Relaxed structures from a DFT study of an ordered monolayer of the phosphonic acid C7H9O3P (R-PO(OH)2 → RPO3H* + H*, R = benzyl, H* on a surface anion) on bare α-Al2O3(0001)

They can include metastable forms, forms that only their symmetry keeps from distorting, and reference structures, such as a clean host or a free molecule. Many lattices were held, and may come from another functional. Learned potentials proposed many of the starting structures, and made any amorphous part.

A slab (16 Al, 14 C, 18 H, 30 O and 2 P atoms), relaxed in rev-vdW-DF2 with the first 10 atoms held:
80
Lattice="2.6948 7.7793 0 -4.4914 1.5559 0 0 0 36" pbc="T T F"
Al -4.49 1.556 1
Al -0.897 4.668 1
O -1.574 0.59 1.137
O -3.192 2.625 1.137
O -0.621 3.009 1.137
O -2.472 5.258 1.137
O 0.401 5.737 1.137
O -1.519 7.677 1.137
Al -3.592 4.149 2.002
Al 0.001 7.261 2.002
Al -1.794 2.075 2.298
Al 1.797 5.187 2.303
O -0.217 1.624 3.293
O -2.19 3.669 3.298
O 0.617 4.044 3.307
O -1.112 6.288 3.297
O 1.396 6.781 3.294
O -0.277 8.715 3.301
Al -0.902 4.672 4.188
Al -1.795 9.332 4.167
Al -3.581 4.172 4.641
Al -0.003 7.244 4.647
O -1.372 0.489 5.497
O -3.401 2.55 5.503
O -0.628 3.207 5.514
O -2.252 5.131 5.519
O 0.245 5.613 5.509
O -1.532 7.884 5.487
Al -1.826 2.078 6.354
Al -2.681 6.714 6.522
Al -0.799 4.666 6.785
Al 2.683 7.76 6.757
O -2.922 1.137 7.534
O -1.198 6.236 7.635
H -0.13 7.935 7.558
O -2.044 3.562 7.738
O 0.688 4.151 7.685
O 1.597 6.671 7.706
O -0.34 1.565 7.792
H -0.945 1.271 8.539
H -1.518 3.216 8.51
H -1.542 6.095 8.547
Al -3.525 4.271 8.8
Al 1.32 6.691 9.422
O 0.846 8.371 9.801
O -0.425 3.276 9.943
O -2.177 5.118 9.904
O -3.272 2.722 10.047
O -1.624 8.173 10.273
O 0.218 5.717 10.384
P -3.071 1.283 10.483
P -0.863 4.627 10.553
H -2.406 6.645 11.801
C -2.566 1.021 12.207
H -1.471 1.164 12.185
C -1.03 4.302 12.322
H -0.015 7.707 12.289
H 0.419 1.776 12.407
H -1.67 3.406 12.37
H -0.02 3.977 12.627
C -2.276 6.456 12.865
C -1.561 5.336 13.291
C -3.129 1.686 13.428
C -3.876 2.864 13.377
H 1.107 6.646 13.416
C 1.653 5.782 13.788
H -0.474 2.774 14.489
C 0.15 1.891 14.553
C -2.827 1.141 14.684
C -1.405 5.152 14.675
H 0.449 8.001 14.744
H -0.817 4.322 15.061
C 1.774 5.562 15.157
C -1.983 6.021 15.598
C 0.459 1.35 15.799
C -3.258 1.749 15.861
H 1.317 6.25 15.873
H 0.091 1.828 16.711
H -1.852 5.834 16.668
H -3.002 1.302 16.826

A slab (16 Al, 14 C, 18 H, 30 O and 2 P atoms), relaxed in rev-vdW-DF2 with the first 10 atoms held:
80
Lattice="2.6948 7.7793 0 -4.4914 1.5559 0 0 0 36" pbc="T T F"
Al -4.49 1.556 1
Al -0.897 4.668 1
O -1.574 0.59 1.137
O -3.192 2.625 1.137
O -0.621 3.009 1.137
O -2.472 5.258 1.137
O 0.401 5.737 1.137
O -1.519 7.677 1.137
Al -3.592 4.149 2.002
Al 0.001 7.261 2.002
Al -1.795 2.075 2.301
Al -2.693 6.743 2.3
O -0.216 1.623 3.296
O -2.195 3.67 3.293
O 0.621 4.047 3.306
O -1.114 6.291 3.296
O 1.398 6.782 3.293
O -0.278 8.714 3.307
Al -0.901 4.666 4.172
Al 2.691 7.779 4.175
Al -3.588 4.157 4.649
Al 0.004 7.269 4.648
O -1.352 0.472 5.512
O -3.366 2.528 5.503
O -0.638 3.215 5.492
O -2.247 5.144 5.508
O 0.229 5.643 5.501
O -1.537 7.882 5.498
Al -1.809 2.048 6.431
Al 1.788 5.161 6.43
Al -4.415 1.561 6.767
Al -0.819 4.678 6.76
O -2.911 1.084 7.611
O 0.69 4.201 7.597
O -0.335 1.641 7.687
O -2.055 3.609 7.716
O -1.225 6.309 7.703
O 1.535 6.717 7.736
H -0.868 1.298 8.501
H -1.588 3.277 8.534
H -1.763 5.959 8.512
H 2 6.377 8.548
Al 0.905 2.812 8.769
Al 0.001 7.481 8.803
O -1.331 0.59 9.723
O -2.241 5.257 9.722
O -0.453 3.476 9.905
O -3.435 2.893 9.979
O -1.334 8.165 9.98
O 0.128 5.993 10.057
P 0.047 0.263 10.387
P -0.876 4.881 10.389
C -0.457 0.397 12.113
H -0.877 1.419 12.143
H -2.237 4.071 12.056
C -1.421 4.816 12.106
H 1.357 7.508 12.114
H -1.941 5.787 12.188
H 1.229 5.505 12.696
H -0.546 7.624 12.715
C -4.15 1.692 13.356
C -0.617 4.614 13.358
C 0.698 5.05 13.537
C -0.677 8.325 13.545
H -0.477 1.879 14.314
H -2.331 3.767 14.343
C 0.132 0.986 14.45
C -1.302 4.102 14.469
C 1.312 4.949 14.789
C -0.118 8.052 14.796
H -2.153 6.843 14.914
H 0.484 7.156 14.934
C -3.836 2.251 15.709
C -0.707 4.039 15.728
C -3.054 1.112 15.885
C 0.612 4.457 15.89
H 0.453 1.371 16.545
H -1.28 3.649 16.575
H 1.103 4.401 16.866
H 0.069 8.65 16.862

A slab (16 Al, 14 C, 18 H, 30 O and 2 P atoms), relaxed in rev-vdW-DF2 with the first 10 atoms held:
80
Lattice="2.6948 7.7793 0 -4.4914 1.5559 0 0 0 36" pbc="T T F"
Al -4.49 1.556 1
Al -0.897 4.668 1
O -1.574 0.59 1.137
O -3.192 2.625 1.137
O -0.621 3.009 1.137
O -2.472 5.258 1.137
O 0.401 5.737 1.137
O -1.519 7.677 1.137
Al -3.592 4.149 2.002
Al 0.001 7.261 2.002
Al -1.794 2.074 2.299
Al -2.694 6.742 2.3
O -0.212 1.622 3.294
O -2.195 3.668 3.302
O 0.621 4.044 3.301
O -1.116 6.291 3.294
O 1.4 6.778 3.299
O -0.282 8.713 3.3
Al -4.49 1.557 4.171
Al -0.898 4.671 4.174
Al -0.004 7.248 4.645
Al -3.577 4.162 4.654
O -1.383 0.493 5.479
O -3.388 2.514 5.524
O -0.637 3.208 5.48
O -2.256 5.15 5.531
O 0.214 5.616 5.487
O -1.511 7.878 5.521
Al -1.794 2.066 6.361
Al 1.763 5.194 6.52
Al -0.829 4.673 6.755
Al 2.659 7.71 6.764
O 0.662 4.139 7.613
O 1.482 6.671 7.62
O -2.92 1.098 7.701
O -0.356 1.577 7.685
O -2.047 3.56 7.695
O -1.215 6.247 7.761
H -0.834 1.186 8.51
H -2.944 1.715 8.497
H -1.522 3.274 8.502
H -1.805 5.992 8.55
Al 0.906 2.744 8.754
Al 0.178 7.127 8.829
O 1.452 8.153 9.725
O -3.362 2.678 9.813
O -2.248 5.099 9.779
O -0.485 3.281 9.892
O 0.168 5.748 10.124
O -1.142 7.984 10.073
P -4.349 1.607 10.371
P -0.89 4.685 10.424
C -0.303 0.359 12.093
H -0.623 1.417 12.074
H -2.137 3.753 12.135
C -1.395 4.574 12.149
H -2.006 5.488 12.241
H 1.448 7.567 12.152
H 1.262 5.374 12.595
H -0.426 7.555 12.682
C -4.006 1.627 13.337
C -0.535 4.473 13.377
C 0.777 4.941 13.476
C -0.542 8.254 13.517
H -0.338 1.803 14.314
C 0.268 0.906 14.442
H -2.191 3.656 14.473
C -1.163 4.007 14.541
C 1.448 4.89 14.703
H -2.016 6.796 14.769
C 0.014 7.968 14.767
H 0.614 7.069 14.897
C -3.711 2.153 15.701
C -0.513 3.998 15.773
C -2.924 1.015 15.865
C 0.809 4.43 15.854
H -3.917 2.819 16.544
H -1.043 3.639 16.659
H 1.349 4.413 16.805
H 0.197 8.542 16.84

A slab (16 Al, 14 C, 18 H, 30 O and 2 P atoms), relaxed in rev-vdW-DF2 with the first 10 atoms held:
80
Lattice="2.6948 7.7793 0 -4.4914 1.5559 0 0 0 36" pbc="T T F"
Al -4.49 1.556 1
Al -0.897 4.668 1
O -1.574 0.59 1.137
O -3.192 2.625 1.137
O -0.621 3.009 1.137
O -2.472 5.258 1.137
O 0.401 5.737 1.137
O -1.519 7.677 1.137
Al -3.592 4.149 2.002
Al 0.001 7.261 2.002
Al -1.795 2.073 2.299
Al -2.694 6.743 2.302
O -0.217 1.623 3.293
O -2.191 3.664 3.306
O 0.613 4.042 3.294
O -1.112 6.286 3.299
O 1.397 6.781 3.304
O -0.28 8.714 3.301
Al -4.489 1.56 4.186
Al -0.896 4.666 4.177
Al 0.895 2.594 4.63
Al 0.009 7.252 4.646
O -1.376 0.497 5.513
O -3.413 2.527 5.509
O -0.602 3.201 5.536
O -2.306 5.159 5.5
O 0.226 5.592 5.511
O -1.527 7.884 5.48
Al -1.853 2.069 6.444
Al -2.659 6.768 6.478
Al -0.927 4.661 6.751
Al -1.807 9.28 6.797
O -2.945 1.101 7.608
O -1.999 3.51 7.596
O -1.305 6.169 7.648
O 1.497 6.659 7.662
O 0.599 4.188 7.816
O -0.331 1.493 7.854
Al -0.072 7.258 8.247
Al -3.415 4.063 8.354
H 0.54 4.678 8.707
H -0.744 1.255 8.778
O -0.303 7.451 9.997
O -3.161 4.154 10.075
O -0.843 0.959 10.323
O 0.238 4.837 10.434
H -3.829 1.952 10.957
P 0.56 8.262 10.981
P 1.033 3.726 11.099
H -1.239 5.462 11.072
O -3.044 1.661 11.526
O -2.036 5.727 11.643
H 1.625 6.459 12.018
H -0.911 3.032 12.223
C 0.917 7.212 12.401
C 0.152 3.022 12.519
H 0.466 1.967 12.551
H -0.036 6.677 12.555
H -1.019 5.278 13.601
C 1.381 7.725 13.745
H -2.494 1.745 13.767
C 0.338 3.627 13.891
H -1.873 7.541 14.06
C -1.826 1.104 14.342
C -0.347 4.777 14.299
H -2.86 3.593 14.543
C 2.22 6.901 14.508
C -3.374 4.509 14.836
C -0.232 5.249 15.605
C -1.528 1.416 15.667
C -1.988 8.76 15.839
H -0.766 6.154 15.895
H -1.933 2.327 16.113
C -3.285 4.959 16.153
C -0.724 0.569 16.428
H -1.343 8.1 16.421
C 0.535 4.56 16.543
H -2.686 4.401 16.876
H -0.497 0.813 17.47
H 0.612 4.928 17.57

A slab (24 Al, 14 C, 18 H, 42 O and 2 P atoms), relaxed in rev-vdW-DF2 with the first 15 atoms held:
100
Lattice="1.7966 12.4468 0 -4.4914 1.5559 0 0 0 36" pbc="T T F"
Al -4.49 1.556 1
Al -0.897 4.668 1
Al -1.796 9.335 1
O -1.574 0.59 1.137
O -3.192 2.625 1.137
O -0.621 3.009 1.137
O -2.472 5.258 1.137
O 0.401 5.737 1.137
O -1.519 7.677 1.137
O 1.121 8.369 1.137
O -0.498 10.404 1.137
O -2.417 12.344 1.137
Al -3.592 4.149 2.002
Al 0.001 7.261 2.002
Al -0.897 11.929 2.002
Al -1.793 2.081 2.299
Al -2.695 6.739 2.302
Al 0.898 9.852 2.3
O -0.219 1.62 3.288
O -2.192 3.669 3.298
O -3.877 5.601 3.29
O -1.113 6.295 3.299
O -3.093 8.336 3.295
O -0.283 8.721 3.297
O -2.01 10.959 3.311
O 0.5 11.445 3.305
O -1.179 13.378 3.309
Al -0.006 0.018 4.172
Al -0.891 4.668 4.205
Al -1.8 9.32 4.169
Al -3.573 4.173 4.636
Al -0.016 7.232 4.643
Al -0.892 11.941 4.641
O -3.381 2.511 5.491
O -0.612 3.201 5.487
O -2.271 5.162 5.496
O 0.231 5.612 5.499
O -1.505 7.919 5.522
O -3.213 9.836 5.482
O -0.69 10.32 5.547
O -2.436 12.562 5.51
O 0.427 12.915 5.526
Al -1.794 2.099 6.418
Al 0.887 9.855 6.374
Al -2.694 6.728 6.551
Al -4.406 1.548 6.768
Al -0.891 4.663 6.816
Al -1.862 9.341 6.757
O -2.054 3.529 7.616
O -2.95 8.255 7.637
O -2.271 10.92 7.636
H -1.554 11.599 7.631
O -2.913 1.051 7.657
O -0.405 1.516 7.735
O -3.867 5.767 7.689
O -1.278 6.205 7.684
O -0.311 8.931 7.761
O 0.646 11.458 7.849
Al -3.534 4.17 8.27
Al 0.019 7.153 8.309
H -0.418 9.441 8.646
H 1.139 11.007 8.574
Al -1.659 0.763 8.891
O -3.599 3.819 10.021
O 0.208 7.396 10.05
O 1.368 12.52 10.071
O -0.625 9.773 10.245
O -2.424 1.575 10.331
P -3.7 2.387 10.626
H -1.984 10.29 10.741
H -2.125 6.994 10.778
P 0.217 8.684 10.918
O -2.811 10.763 11.135
H 0.191 4.441 11.329
C -2.47 7.022 11.814
H -0.054 12.433 12.009
C -3.705 6.445 12.128
H 0.186 2.146 12.445
C -3.847 2.697 12.407
C -0.327 8.235 12.57
H -2.816 2.825 12.781
C -1.696 7.637 12.806
H 0.447 7.523 12.912
C 0.38 12.193 12.98
H -0.186 9.139 13.186
C -0.133 0.206 13.309
C 0.315 4.895 13.441
H -1.371 11.124 13.623
H -0.659 4.46 13.682
C -0.36 11.444 13.895
C -2.187 7.647 14.124
C -3.409 7.053 14.443
C -4.101 1.447 14.57
H -3.098 1.792 14.839
H -1.593 8.124 14.91
C 0.17 11.136 15.151
H 0.719 5.521 15.474
C 1.448 11.586 15.485
H -0.417 10.557 15.87
H -2.612 12.904 16.461

A slab (24 Al, 14 C, 18 H, 42 O and 2 P atoms), relaxed in rev-vdW-DF2 with the first 15 atoms held:
100
Lattice="1.7966 12.4468 0 -4.4914 1.5559 0 0 0 36" pbc="T T F"
Al -4.49 1.556 1
Al -0.897 4.668 1
Al -1.796 9.335 1
O -1.574 0.59 1.137
O -3.192 2.625 1.137
O -0.621 3.009 1.137
O -2.472 5.258 1.137
O 0.401 5.737 1.137
O -1.519 7.677 1.137
O 1.121 8.369 1.137
O -0.498 10.404 1.137
O -2.417 12.344 1.137
Al -3.592 4.149 2.002
Al 0.001 7.261 2.002
Al -0.897 11.929 2.002
Al -1.797 2.076 2.294
Al -2.692 6.743 2.31
Al 0.899 9.853 2.297
O -0.22 1.637 3.289
O -2.187 3.679 3.295
O -3.874 5.604 3.312
O -1.111 6.291 3.315
O -3.091 8.339 3.322
O -0.273 8.714 3.315
O -2.014 10.946 3.293
O 0.495 11.436 3.279
O -1.19 13.376 3.274
Al -0.899 4.67 4.187
Al -1.787 9.342 4.208
Al 1.791 12.445 4.151
Al -3.6 4.148 4.644
Al -0.914 11.925 4.619
Al 0.025 7.269 4.659
O -3.351 2.509 5.438
O 0.422 12.913 5.415
O -0.633 3.248 5.547
O -2.31 5.147 5.537
O 0.233 5.603 5.542
O -1.509 7.904 5.497
O -0.726 10.321 5.536
O -2.437 12.525 5.475
O -3.165 9.847 5.562
Al -1.792 2.003 6.38
Al -2.636 6.778 6.445
Al 0.835 9.902 6.458
Al -2.673 13.977 6.724
Al -0.935 4.676 6.79
Al -1.786 9.334 6.857
O -2.941 1.142 7.536
O -0.401 1.515 7.53
O -1.305 6.198 7.645
O -0.216 8.897 7.643
O 0.697 11.335 7.638
O -2.968 8.204 7.685
O -2.116 3.619 7.796
O 0.563 4.086 7.918
O -2.025 10.923 7.962
Al -0.052 7.264 8.231
Al -0.65 12.152 8.361
H -1.542 3.293 8.56
H -3.663 6.301 8.598
Al -3.811 3.787 8.671
H -2.569 10.773 8.787
O -0.725 2.704 9.829
O -0.173 7.242 9.996
O -0.282 12.881 9.974
O -3.177 2.776 10.096
P -1.936 1.911 10.433
O -2.856 10.475 10.562
H -1.959 9.965 10.849
P 0.25 8.313 11.039
O -0.741 9.422 11.253
H -1.155 5.525 11.375
H -0.582 1.422 12.242
C -1.597 1.861 12.204
H -3.318 4.666 12.217
C -1.529 5.858 12.347
H -3.245 8.137 12.341
H -0.087 11.595 12.307
H -1.517 2.91 12.536
C 0.508 7.371 12.565
C -2.745 5.369 12.829
C -0.723 12.114 13.028
C -2.527 1.066 13.083
C -0.787 6.794 13.088
H 0.954 8.052 13.304
H -1.478 10.281 13.845
C -1.519 11.372 13.898
C -3.351 1.707 14.02
H -3.342 2.799 14.09
C -3.23 5.78 14.074
C -1.286 7.201 14.333
H 0.304 3.85 14.447
C -2.49 6.693 14.828
C -2.343 12.014 14.826
H -0.72 7.928 14.923
C -2.363 13.409 14.882
H -2.97 11.432 15.507
H 1.481 12.366 15.598
H -2.861 7.024 15.801

A slab (24 Al, 14 C, 18 H, 42 O and 2 P atoms), relaxed in rev-vdW-DF2 with the first 15 atoms held:
100
Lattice="1.7966 12.4468 0 -4.4914 1.5559 0 0 0 36" pbc="T T F"
Al -4.49 1.556 1
Al -0.897 4.668 1
Al -1.796 9.335 1
O -1.574 0.59 1.137
O -3.192 2.625 1.137
O -0.621 3.009 1.137
O -2.472 5.258 1.137
O 0.401 5.737 1.137
O -1.519 7.677 1.137
O 1.121 8.369 1.137
O -0.498 10.404 1.137
O -2.417 12.344 1.137
Al -3.592 4.149 2.002
Al 0.001 7.261 2.002
Al -0.897 11.929 2.002
Al -1.797 2.075 2.3
Al -2.696 6.742 2.295
Al 0.902 9.855 2.305
O -0.223 1.62 3.302
O -2.197 3.665 3.279
O -3.885 5.597 3.282
O -1.117 6.299 3.288
O -3.087 8.347 3.298
O -0.271 8.725 3.31
O -2.005 10.958 3.313
O 0.5 11.441 3.312
O -1.181 13.373 3.307
Al -0.909 4.668 4.15
Al -1.79 9.342 4.195
Al -2.693 13.998 4.193
Al -3.616 4.141 4.636
Al 0.02 7.264 4.631
Al -0.898 11.943 4.662
O -1.364 0.476 5.516
O -3.357 2.519 5.481
O -0.644 3.236 5.516
O -2.31 5.141 5.455
O 0.231 5.611 5.451
O -1.501 7.921 5.472
O -3.158 9.834 5.532
O -2.434 12.541 5.534
O -0.692 10.316 5.582
Al -2.677 6.758 6.377
Al 0.884 9.845 6.415
Al -1.785 2.052 6.492
Al -0.955 4.672 6.714
Al -4.449 1.67 6.791
Al -1.734 9.277 6.844
O -1.317 6.222 7.483
O -2.948 1.126 7.593
O -0.374 1.637 7.683
O -2.136 3.591 7.734
O -3.873 5.773 7.674
O -2.941 8.222 7.655
O 0.625 11.369 7.736
O -0.181 8.834 7.752
O -2.056 10.887 7.865
Al -0.05 7.112 8.242
H -3.611 6.367 8.42
H -1.6 3.307 8.534
H 1.176 11.075 8.535
H -2.691 10.659 8.579
Al -0.827 12.253 8.656
Al -3.765 4.114 8.841
O -0.16 6.18 9.816
O -2.3 12.56 9.761
O -0.584 3.576 9.852
O -2.529 5.129 9.898
O -3.739 2.679 10.091
O 0.223 12.447 10.14
P -1.062 4.985 10.31
P 1.734 12.336 10.469
H -0.885 7.746 11.393
C -0.911 5.055 12.108
C -2.517 13.502 12.217
H 0.175 5.007 12.315
C -1.43 7.56 12.319
H -2.815 12.444 12.315
H -1.42 13.537 12.354
H -1.351 4.119 12.487
H -1.94 9.637 12.59
H -3.907 3.696 12.838
C -1.537 6.246 12.804
C -2.019 8.626 13.003
C -0.527 0.333 13.249
C -0.179 1.673 13.469
H 0.005 11.151 13.892
C -2.235 6.043 14.005
C 0.28 12.199 14.055
C -2.712 8.41 14.196
H -2.334 5.028 14.4
C -0.798 2.403 14.486
H -0.501 3.44 14.66
C -2.811 7.111 14.698
H -3.185 9.243 14.722
C -0.35 12.933 15.061
C -1.785 1.817 15.282
H -3.353 6.925 15.63
H -1.125 12.465 15.673
H -2.275 2.395 16.069

A slab (24 Al, 14 C, 18 H, 42 O and 2 P atoms), relaxed in rev-vdW-DF2 with the first 15 atoms held:
100
Lattice="1.7966 12.4468 0 -4.4914 1.5559 0 0 0 36" pbc="T T F"
Al -4.49 1.556 1
Al -0.897 4.668 1
Al -1.796 9.335 1
O -1.574 0.59 1.137
O -3.192 2.625 1.137
O -0.621 3.009 1.137
O -2.472 5.258 1.137
O 0.401 5.737 1.137
O -1.519 7.677 1.137
O 1.121 8.369 1.137
O -0.498 10.404 1.137
O -2.417 12.344 1.137
Al -3.592 4.149 2.002
Al 0.001 7.261 2.002
Al -0.897 11.929 2.002
Al -1.795 2.078 2.299
Al -2.698 6.743 2.298
Al 0.902 9.85 2.307
O -0.22 1.614 3.295
O -2.206 3.662 3.287
O -3.897 5.596 3.283
O -1.124 6.302 3.282
O -3.086 8.339 3.296
O -0.279 8.717 3.303
O -1.997 10.955 3.315
O 0.51 11.448 3.321
O -1.165 13.382 3.308
Al -4.47 1.571 4.193
Al -0.919 4.676 4.163
Al -1.792 9.323 4.199
Al -3.624 4.16 4.635
Al -0.001 7.251 4.636
Al -0.86 11.926 4.643
O -2.302 5.149 5.447
O 0.204 5.616 5.444
O -3.424 2.539 5.539
O -0.672 3.178 5.499
O -1.496 7.904 5.538
O -3.189 9.824 5.499
O -2.389 12.573 5.474
O -1.375 0.496 5.56
O -0.656 10.26 5.556
Al 0.992 9.885 6.364
Al -1.872 2.103 6.492
Al -2.719 6.729 6.457
Al -0.945 4.639 6.731
Al -1.82 9.29 6.831
Al 1.793 12.423 6.824
O 0.586 4.252 7.543
O -2.945 1.088 7.645
O -1.363 6.151 7.617
O -2.951 8.199 7.638
O -2.231 10.841 7.646
O -2.056 3.551 7.685
O 0.618 11.271 7.661
O -0.295 1.543 7.908
O -0.358 8.679 8.072
Al -0.953 11.895 8.202
Al -3.463 4.347 8.319
Al 0.003 6.873 8.348
H 0.195 9.33 8.559
H -0.651 1.246 8.809
O -3.549 5.005 10.026
O 0.034 5.974 9.979
O -1.017 11.92 9.989
O -0.63 0.707 10.408
H 0.826 10.344 10.498
H -1.434 6.452 10.637
P -3.667 6.386 10.691
H -2.632 9.667 10.728
H -3.746 1.844 10.879
O -2.227 6.953 10.997
P -0.218 12.822 10.951
O -2.786 1.71 11.238
C 0.912 9.897 11.491
C -2.997 10.189 11.617
H -0.995 4.149 12.045
C -0.024 4.627 12.275
H 0.196 1.93 12.407
C 0.501 10.614 12.621
C -0.126 11.991 12.554
H -0.23 5.639 12.66
C -2.824 9.615 12.875
H -1.166 11.946 12.928
H -2.325 8.648 12.96
C -3.734 3.973 13.206
H 0.409 12.687 13.227
C -3.733 5.37 13.276
C 0.671 10.022 13.884
H -3.012 2.126 14.046
C 1.245 8.757 14.012
C -3.007 3.216 14.126
C -2.986 5.997 14.282
H -2.989 7.088 14.355
H 0.348 10.565 14.777
H -3.113 9.876 15.006
C -2.261 3.846 15.124
C -2.251 5.242 15.197
H -1.678 3.255 15.833
H -1.663 5.746 15.97

A slab (16 Al, 7 C, 9 H, 27 O and 1 P atoms), relaxed in rev-vdW-DF2 with the first 10 atoms held:
60
Lattice="2.6948 7.7793 0 -4.4914 1.5559 0 0 0 36" pbc="T T F"
Al -4.49 1.556 1
Al -0.897 4.668 1
O -1.574 0.59 1.137
O -3.192 2.625 1.137
O -0.621 3.009 1.137
O -2.472 5.258 1.137
O 0.401 5.737 1.137
O -1.519 7.677 1.137
Al -3.592 4.149 2.002
Al 0.001 7.261 2.002
Al -1.796 2.076 2.298
Al -2.692 6.742 2.302
O -0.217 1.621 3.294
O -2.192 3.666 3.291
O 0.616 4.05 3.294
O -1.11 6.295 3.303
O 1.401 6.782 3.301
O -0.281 8.713 3.313
Al -0.009 0.005 4.184
Al -0.895 4.666 4.188
Al -3.586 4.146 4.621
Al 0.008 7.275 4.654
O -1.361 0.479 5.53
O -3.373 2.514 5.494
O -0.599 3.224 5.491
O -2.27 5.145 5.462
O 0.227 5.649 5.524
O -1.541 7.887 5.528
Al -1.788 2.114 6.431
Al -2.71 6.677 6.396
Al -4.399 1.537 6.782
Al -0.87 4.687 6.826
O -2.033 3.585 7.621
O -1.335 6.279 7.644
H -0.589 6.922 7.624
O -2.885 1.099 7.66
O -0.383 1.546 7.729
O 0.668 4.259 7.66
O 1.532 6.855 7.898
Al -3.53 4.202 8.269
H 1.965 6.265 8.554
Al -1.618 0.763 8.891
O -3.588 3.862 10.022
O 2.3 7.884 10.118
O -2.374 1.623 10.296
P -3.645 2.423 10.621
H -2.006 4.628 11.702
C -3.766 2.612 12.407
H -0.11 1.764 12.565
C -1.729 4.13 12.634
H -4.097 1.637 12.801
H 0.025 5.349 12.919
C -2.516 3.074 13.119
C -0.587 4.539 13.326
C -2.135 2.451 14.315
C -0.218 3.913 14.519
H -2.737 1.623 14.703
C -1 2.869 15.014
H 0.685 4.224 15.048
H -0.717 2.365 15.941
